Computed values

formula & symmetry & case & method & remark & E_vac − E_F [eV] \\
\hline
Ba2NiCu & R3m & (11-20) slab, 8.6 Å thick film & hybrid DFT (HSE06) & - & 2.4 \\
Fe5Ni & C2/m & (010) surface, 14.6 Å film & hybrid DFT (HSE06) & not the ground state; doubtful & 3.7 \\
MnAu4Ag & P4/mmm & (101) slab, 12.5 Å thick film & hybrid DFT (HSE06) & not the ground state & 4.6 \\
Ti2NbGe6 & C222 & (001) slab, 6.7 Å thick film & vdW-DF2 & - & 4.2 \\
GdFe2B2 & I4/mmm & (101) surface, 10.0 Å film & rev-vdW-DF2+U+SOC & - & 5.0 \\
Mg2Zn3Al2 & C2/m & (100) slab, 9.1 Å thick film & DFT (r2SCAN) & - & 3.9 \\
Pd5SnTe2 & - & ultrathin sheet & SOGGA & - & 4.3 \\
Sr2Ni2Sn2N & C2/m & (010) slab, 10.4 Å thick film & r²SCAN+rVV10 & - & 3.7 \\
LaRhNiSi2 & P4/nmm & (100) slab, 6.1 Å thick film & vdW-DF-cx & - & 4.0 \\
Mn5Al & Cmmm & (100) slab, 3.9 Å thick film & DFT (r2SCAN) & doubtful & 4.6 \\
VWMo2Si8 & Cmm2 & (010) surface, 7.8 Å film & hybrid DFT (HSE06) & - & 4.5 \\
Ag7Cu2 & C2/m & (100) slab, 17.3 Å thick film & HSE12s & - & 4.0 \\
YAu2 & I4/mmm & (001) slab, 17.9 Å thick film & HSEsol & - & 4.8 \\
Y2Ni3Cu & P63/mmc & (10-10) slab, 4.4 Å thick film & r²SCAN+rVV10 & - & 3.3 \\
Co3Ni2 & R-3m & (10-11) slab, 4.2 Å thick film & DFT-PBEsol & - & 4.8 \\
Ag2AsSe3 & Imm2 & (010) slab, 12.0 Å thick film & DFT (r2SCAN) & doubtful & 5.4 \\
BaZn2AsSb & P4/nmm & (100) slab, 4.8 Å thick film & hybrid DFT (HSE06) & - & 4.0 \\
PtPdCu2 & - & film, in (110) orientation,, slab thickness of about 8 Å & HSEsol & - & 5.4 \\
Ni2B & Pnma & (001) slab, 9.3 Å thick film & DFT-PBEsol & - & 5.0 \\
PtNi2Cu3 & P-6m2 & (11-20) surface, 7.7 Å film & DFT (r2SCAN) & - & 4.6 \\
Y8Zn2In & C2/m & (110) slab, 9.6 Å thick film & hybrid DFT (HSE06) & - & 2.9 \\
TiVC2 & - & film, in (11-20) orientation,, thickness t ≈ 7 Å (ordered-cell indices), W substitution at the outermost V sites & DFT-PBEsol & - & 4.2 \\
Y2SiSe & R-3m & (10-10) slab, 4.7 Å thick film & DFT-PBEsol & - & 3.6 \\
AgAl & - & film, in (100) orientation,, roughly 9 Å in thickness, a {110} face of the cubic parent, outermost aluminum substituted with tin & DFT (LDA) & - & 4.3 \\
HfTi2C2N & I4mm & (110) slab, 6.6 Å thick film & MS-PBEl & - & 3.3 \\
Co2Pt & I4/mmm & (110) slab, 9.3 Å thick film & HISS & doubtful: the cells may be in different spin or electronic states, so their differences needn't come from the stated change & 4.6 \\
LiRuO3 & R-3c & (11-20) slab, 7.6 Å thick film & DFT (r2SCAN) & - & 5.7 \\
MnCoGe & Pnma & (001) surface, 7.0 Å film & DFT (r2SCAN) & doubtful & 4.6 \\
Nb5Pd2 & I4/mmm & (100) slab, 6.6 Å thick film & hybrid DFT (HSE06) & - & 3.7 \\
Hf3CSb & Cmcm & (100) slab, 3.5 Å thick film & DFT-PBEsol & - & 3.5 \\
RuB & I41md & (110) slab, 5.0 Å thick film & DFT-PBEsol & - & 4.8 \\
Ti3MoC3 & Cmcm & (001) slab, 6.4 Å thick film & HSE12s & - & 4.1 \\